1. Si(111) surface with each topmost Si atom bonded to one H atom, etch step (*Si)SiH2Cl → *SiCl + SiH2(g) (SiH2 leaving), cell area 1.15 nm²: HSE06-D3(BJ)//r2SCAN+rVV10 (remark: r2SCAN+rVV10 missed its lab check on desorption) reaction energy (to the separated products) 3.01 eV
2. ZnO(10-10) (wurtzite, P6_3mc, clean surface), etch step HCl(g) → Cl (on 1 Zn) + H (on 1 O) (HCl splitting its H-Cl bond, starting over Zn and O), cell area 1.34 nm²: r2SCAN+rVV10 (remark: not checked against measurements) reaction energy (from the separated reactants to the product) -2.08 eV, energy of the same dissociation (from the separated reactants to its lowest product found, which may be bonded otherwise than in the equation) -2.23 eV
3. CH3C(C)C(CC)CHCHCC* dissociation into CCCHCHCCC* and CH3CC* on Ru(0001): r2SCAN+rVV10//rev-vdW-DF2 (remark: not checked against measurements) reaction energy (each species adsorbed separately) -0.11 eV
4. CH3CHCH* dissociation to CH3CCH* + H* on the CoSi(100) surface exposing both Co and Si: optB88-vdW//rev-vdW-DF2 (remark: not checked against measurements) reaction energy (each species adsorbed separately) 0.81 eV
5. B-B bond scission in adsorbed B2 to give 2 B* on Ir(111): RPBE//rev-vdW-DF2 (remark: not checked against measurements) reaction energy (each species adsorbed separately) -0.06 eV
6. the reaction Al(Me-amd)(CH3)* → Al(Me-amd)* + CH3* on Rh(111), Me-amd: N,N'-dimethylacetamidinate: r2SCAN+rVV10//rev-vdW-DF2 (remark: this method puts whole depositions too far uphill; the slab's lower magnetic state isn't used) reaction energy (each species adsorbed separately) 0.42 eV
7. bond scission of adsorbed CH3C(N)NC(CH2)O that gives CH3C(N)NC(CH)O* and H* on copper (111): rev-vdW-DF2 (remark: not checked against measurements) reaction energy (each species adsorbed separately) 0.79 eV
8. step in which surface-bound cyclopentadienyl reacts with one O adatom to leave the CCHCHCHCH ring and OH bound to Mo(110): optB88-vdW//rev-vdW-DF2 (remark: not checked against measurements) reaction energy (each species adsorbed separately) 0.82 eV
9. decomposition of surface-bound Ni(cyclo-C(CHCH3)CHCHCHCH) to adsorbed Ni and adsorbed cyclo-C(CHCH3)CHCHCHCH on nickel (111): RPBE//rev-vdW-DF2 (remark: this method puts whole depositions too far uphill) reaction energy (each species adsorbed separately) -0.04 eV
10. reaction NH3* + Cl* → NH2* + HCl* on the Al/Sc-terminated Al3Sc(111) surface: rev-vdW-DF2 (remark: not checked against measurements) reaction energy (each species adsorbed separately) 1.38 eV
11. otherwise H-terminated Si(001)-(2×1) with rebonded SB steps, reaction BH3(g) → BH2* + H* (dissociative adsorption) at two neighbouring rebonded atoms at a step's foot (bare Ge and bare Ge), 4.73 nm² supercell: HSE06-D3(BJ)//r2SCAN+rVV10 (remark: not checked against measurements) reaction energy (from the separated reactants to the product) -1.94 eV
12. Ge(100)-(2×1), with one H on each dimer atom, reaction Ge-H* + SiH2Cl2 → Ge-Cl* + SiH3Cl, 1.28 nm² cell: rev-vdW-DF2//r2SCAN+rVV10 (remark: not checked against measurements) reaction energy (from the separated reactants to the adsorbed products) -0.16 eV, reaction energy (from the separated reactants to the separated products) 0.09 eV, desorption energy of the gaseous product 0.26 eV